First-principles data

tetragonal Al<sub>3</sub>Co<sub>4</sub>Fe (space group P4/mmm), (100) plane strained biaxially by +2% | rev-vdW-DF2 | magnetic moment 0.7 Bohr magnetons per atom